Simulation summary

## Y$_6$Co$_2$Zn (space group Immm)
SG4 results
near-Fermi-level density of states (DOS, window half-width ≈ 0.4 eV): 1.053 states/eV per atom

## VCu$_4$Ru$_4$ (space group I4/mmm)
LDA results
near-Fermi-level density of states (DOS, window half-width ≈ 0.4 eV): 0.908 states/eV per atom

## L12 NbRu$_3$, aluminum-for-niobium substitution, 25% Al
PBEsol+SOC results
near-Fermi-level density of states (DOS, window half-width ≈ 0.4 eV): 1.172 states/eV per atom

## Ba$_2$Pt$_6$AlP (space group R$\bar{3}$m), neutral aluminum-on-platinum antisite defect, 30-atom cell
r²SCAN results
near-Fermi-level density of states (DOS, window half-width ≈ 0.4 eV): 0.354 states/eV per atom

## Ti$_5$Tl$_3$ (space group Cmmm)
r²SCAN results
near-Fermi-level density of states (DOS, window half-width ≈ 0.4 eV): 0.893 states/eV per atom
spin polarization around the Fermi energy: 7.10 %
largest on-site spin moment: 1.027 μ_B

## Ag$_3$Sn (space group I4/mmm), cadmium-for-silver substitution (site 1 of 2), 1 in 24
TM results
near-Fermi-level density of states (DOS, window half-width ≈ 0.4 eV): 0.311 states/eV per atom

## Mg$_8$LaZn$_4$ (space group C2/m)
rev-vdW-DF2 results
near-Fermi-level density of states (DOS, window half-width ≈ 0.4 eV): 0.373 states/eV per atom

## Zr$_2$V$_3$Ru (space group P6$_3$/mmc)
HSE06 results
near-Fermi-level density of states (DOS, window half-width ≈ 0.4 eV): 0.681 states/eV per atom

## ErPdAsP (space group P4/nmm), germanium-for-arsenic substitution, 25% Ge
v2-sregTM results
near-Fermi-level density of states (DOS, window half-width ≈ 0.4 eV): 1.009 states/eV per atom
spin polarization around the Fermi energy: -37.78 %
net μ$_{spin}$ per cell: 10.54 μ_B
largest on-site spin moment: 2.809 μ_B

## Y$_8$Sb$_3$PTe$_4$ (space group R$\bar{3}$m), neutral vacancy on the antimony sublattice, 32-atom cell
r²SCAN results
near-Fermi-level density of states (DOS, window half-width ≈ 0.4 eV): 0.438 states/eV per atom

## TiAl3-type Pd$_3$In (space group I4/mmm), magnesium-for-indium substitution, 1 in 8
HSE06 results
near-Fermi-level density of states (DOS, window half-width ≈ 0.4 eV): 0.303 states/eV per atom

## PtGe$_2$ (platinum digermanide) (space group Pnnm), zinc-for-platinum substitution, 1 in 8
GGA-PBEsol results
near-Fermi-level density of states (DOS, window half-width ≈ 0.4 eV): 0.317 states/eV per atom